Computed values

crystal & system & theory & remark & number of free carriers per dopant atom in the host bands \\
\hline
ZnO (P63mc) with Pb on 6.25% of the Zn sites (2.6×10²¹ cm⁻³) & periodic array of neutral dopants, at the undoped r2SCAN lattice, no spin-orbit coupling & TASK on r2SCAN geometries & not checked against measurements; one dopant per cell can't show mixed charge states & 0.00 \\
Ti-doped 4H-SiC (P6₃mc, 3.0×10²¹ cm⁻³, 6.25% of Si sites substituted) & periodic array of neutral dopants, site beside 4 C (quasi-cubic), at the undoped r2SCAN lattice, site symmetry 3m, no spin-orbit coupling & LAK on r2SCAN geometries & not checked against measurements; another form is close in energy, and other methods may prefer it & 0.00 \\
Al-doped GaAs (F-43m, 3.4×10²⁰ cm⁻³, 1.56% of Ga sites substituted) & periodic array of neutral dopants, at the undoped r2SCAN lattice, no spin-orbit coupling & r2SCAN meta-GGA & not checked against measurements & 0.00 \\
GaN:Ca (P63mc, [Ca] = 1.2×10²¹ cm⁻³, 2.78% of Ga sites) & periodic array of neutral dopants, at the undoped r2SCAN lattice, no spin-orbit coupling & HSE06 on r2SCAN geometries & not checked against measurements; one dopant per cell can't show mixed charge states & 0.00 \\